Calculated properties

## dissociative electron attachment to gas-phase WHCl yielding Cl⁻ and WH
r²SCAN-D4//ωB97X-D3(BJ) results
remark: not checked against measurements
thermodynamic threshold (T = 0 K): 0.83 eV

## the gas-phase dissociative ionization e⁻ + SiCl(OSiH3) → Si(OSiH3)⁺ + Cl + 2 e⁻
PBE0-D3(BJ)//ωB97X-D3(BJ) results
remark: not checked against measurements
thermodynamic threshold (T = 0 K): 10.98 eV

## gas-phase dissociative ionization e⁻ + Zn(OiPr)2 → Zn(OiPr)⁺ + OiPr + 2 e⁻
PBE0-D3(BJ)//ωB97X-D3(BJ) results
remark: not checked against measurements
thermodynamic threshold (T = 0 K): 11.52 eV

## gas-phase dissociative electron attachment e⁻ + HfCp(NMe2) → HfCp + NMe2⁻
ωB97M-V//ωB97X-D3(BJ) results
remark: not checked against measurements; spin-contaminated
thermodynamic threshold (T = 0 K): 3.39 eV